Simulation summary

TbMg2Ni (Cmcm), interstitial H | DFT-r2SCAN (remark: 4f moments left out) | H binding energy (one added atom): 0.49 eV | V(host + one H atom) − V(host): 2.6 Å3 | ΔM_tot of the cell on adding one H atom: 0.00 Bohr magnetons
GaAl3O6 (R3), (01-12) surface | r2SCAN+rVV10 | E_surf: 2.1 J/m^2
NbRhPd₂ (I4/mmm) | DFT-r2SCAN | volume per atom: 15 A^3/atom
La3CSb (Pm-3m) | r2SCAN+rVV10 | modulus of elasticity in shear: 43 GPa | Young's modulus E: 106 GPa
BiSbSe₂S (P6̄m2), orbitals: Bi S Sb Se | r2SCAN+D4 | layer exfoliation energy: 15.7 meV/Å^2 | Bi s-projected share of the highest occupied states of the isolated monolayer: 5 % | Bi p contribution to the monolayer valence band maximum: 0.00 % | S s-projected share of the highest occupied states of the isolated monolayer: 0.00 % | S p contribution to the monolayer valence band maximum: 25 % | Sb s-projected share of the highest occupied states of the isolated monolayer: 12 %
Ba2CdAs2 (Cmc21) | DFT-r2SCAN | crystallographic density Dx: 5.42 g cm⁻³ | energy relative to the most stable decomposition products: -70 meV/atom | cohesive energy: 3.34 eV/atom
Zr₂TiC₃ (C2/m) | DFT-r2SCAN | E_f: -0.9 eV/atom
Ag4Hg4V3O12(AsO4) (Cmc21) | the study of doping limits (r2SCAN, against HSE06's band edges) | n-type pinning energy below the CBM: 1.14 eV
RhAuSn₂ (C2/m) | DFT-r2SCAN | bulk modulus B: 120 GPa
EuIn₁₅Te₇Se₁₆I (P1) | r2SCAN+rVV10 | E_f: -0.6 eV/atom
Ba₃Ge₄Te (I4/mcm) | HSEsol | magnetic moment per atom: 0.0 Bohr magnetons per atom
GaTiTe₂ (P6₃/mmc) | DFT-r2SCAN | bulk modulus B: 38 GPa
Fe3Al4 (C2/m), (10-1) surface | DFT-r2SCAN | E_surf: 1.9 J/m^2
HfPt₅Si (P4/mmm) | DFT-r2SCAN | volume per atom: 16 A^3/atom
ordered Ta₀.₅Nb₀.₅N (P6̄) | DFT-r2SCAN | E_f: -1.4 eV/atom
NaLu₄Si₈PON₁₆ (P1) | DFT-r2SCAN | magnetic moment per atom: 0.0 Bohr magnetons per atom